Calculated properties

We ran PBEsol on a Bi_Cd center in stannite CdCu2SiTe4 in I-42m, #121 (1 of 4 replaced) (remark: doubtful) and found that its total spin magnetic moment of the cell is 0.331 μB and its largest local magnetic moment (spin contribution) is 0.079 μB.
When a Cs_i^{×} center in CsB3H3 in Fm-3m, #225 (28 atoms/cell) is calculated with B1WC (remark: doubtful), the total spin magnetic moment of the cell is 0.500 μB and the largest local magnetic moment (spin contribution) is 0.025 μB.
We ran r2SCAN on a Bi_Mg center in wolframite-type magnesium tungsten oxide in P2/c, #13 (1 of 4 replaced) and found that its total spin magnetic moment of the cell is 1 μB and its largest local magnetic moment (spin contribution) is 0.231 μB.
When a Rb_i^{×} center in FeRbCs2F6 in Fm-3m, #225 (30 atoms/cell) is calculated with r2SCAN, the total spin magnetic moment of the cell is 14 μB and the largest local magnetic moment (spin contribution) is 4.109 μB.
We ran PBEsol on In substituting for Ta in Ba4Ta2O9 in P63/m (1 in 4) and found that its total spin magnetic moment of the cell is 2 μB and its largest local magnetic moment (spin contribution) is 0.435 μB.
We ran r2SCAN on a P_O center (2-fold site) in Al5N3O3 in Pmm2, #25 (1 of 12 replaced) and found that its total spin magnetic moment of the cell is 1 μB and its largest local magnetic moment (spin contribution) is 0.430 μB.
When a Re_Si center (site 6 of 8) in 24R-carborundum in R3m, #160 (x_Re = 4.17%) is calculated with MVS (remark: doubtful: the moment doesn't fit the electron count, so bands are partly filled on this k-mesh), the total spin magnetic moment of the cell is 1.515 μB and the largest local magnetic moment (spin contribution) is 1.104 μB.
When a vanadium atom occupying a Hf lattice site in hafnium trisulphide (HfS3) in P21/m, #11 (1 of 8 replaced) is calculated with r2SCAN+D3(BJ), the total spin magnetic moment of the cell is 1 μB and the largest local magnetic moment (spin contribution) is 1.217 μB.
When an As_S center in ordered ZnS0.2Se0.6Te0.2 in R3m, #160 (1 of 4 replaced) is calculated with HSE06 (remark: doubtful), the total spin magnetic moment of the cell is 0.000 μB and the largest local magnetic moment (spin contribution) is 0.000 μB.
When an Ag_Na center in juangodoyite CuNa2C2O6 (1 of 8 replaced) is calculated with r2SCAN, the total spin magnetic moment of the cell is 4 μB and the largest local magnetic moment (spin contribution) is 0.638 μB.
When a Zn_Sc center in thortveitite-type scandium pyrosilicate (1 of 6 replaced) is calculated with r2SCAN+rVV10, the total spin magnetic moment of the cell is 1 μB and the largest local magnetic moment (spin contribution) is 0.157 μB.
We ran r2SCAN on a Va_Cd^{×} center (site 3 of 3) in AlInCd3O6 in R3m, #160 (33 atoms/cell) and found that its total spin magnetic moment of the cell is 2 μB and its largest local magnetic moment (spin contribution) is 0.461 μB.
When an O_i^{×} center in CrK3O8 in I-42m, #121 (24 atoms/cell) is calculated with OFR2, the total spin magnetic moment of the cell is 2 μB and the largest local magnetic moment (spin contribution) is 1.125 μB.
We ran r2SCAN on a neutral N vacancy in Cs2FeNiC6N6 in Fm-3m (32-atom cell) (remark: doubtful) and found that its total spin magnetic moment of the cell is 3 μB.
When a neutral C vacancy in Ti4CrCN4 in R-3m (40-atom cell) is calculated with HSE06, the total spin magnetic moment of the cell is 10.28 μB and the largest local magnetic moment (spin contribution) is 2.533 μB.
When a Va_Pd^{×} center in Pd2US4 in C2/c, #15 (28 atoms/cell) is calculated with r2SCAN, the total spin magnetic moment of the cell is 6 μB and the largest local magnetic moment (spin contribution) is 1.881 μB.